Simulation summary

Calculations on the O_P defect in gallium monophosphide (GaP) (charge -1, no free-carrier scattering, 1e20 defects/cm³, 300 K, relaxation-time approximation) with HSE06 (partly with r²SCAN force constants) + T-matrix and Boltzmann transport (remark: the same calculation in r2SCAN missed its lab check on dopants that give free carriers; the defect's scattering is probably a little low; from a small supercell, whose images affect the defect strongly) yield a phonon frequency at 50% cumulative lattice thermal conductivity of 1.5 THz and a phonon MFP Λ at κ_cum/κL = 50% of 490 nm.
Calculations on a Ga atom (bonded to 5 O; 3.53 Å from the defect) at an O vacancy (charge 0; the missing O was bonded to 1 In and 2 Ga; nearest metals Ga at 1.4 Å, Ga at 1.7 Å, In at 2.3 Å, Ga at 3.5 Å and Zn at 3.6 Å) in amorphous In-Ga-Zn oxide (In:Ga:Zn = 2:3:1) with HSE06 on r²SCAN geometries (remark: such values missed their lab check; a learned potential made the glass) yield a NQCC C_Q for Ga-71 of 15.7 MHz.
With r²SCAN + T-matrix, we obtain for the Te_C defect in diamond (carbon) (charge -1, 1 unpaired electron, Te relaxed off the site) (remark: not checked against measurements; leaves out scattering by the defect's spin or reorientation) a phonon frequency at the scattering resonance of 5.5 THz.
With RPBE//r²SCAN+rVV10, we obtain for the etch step *TiF2 + *F → TiF3(g) (the Ti is an adatom, and takes F from the terrace) on Ti(0001) bearing 0.8 terrace F per nm² (1.19 nm² cell) (remark: not checked against measurements; its electronic state is in doubt; r2SCAN+rVV10's magnetism here may be an artefact) an energy barrier of 0.61 eV and an activation energy of the reverse reaction, measured from an intermediate of -0.07 eV.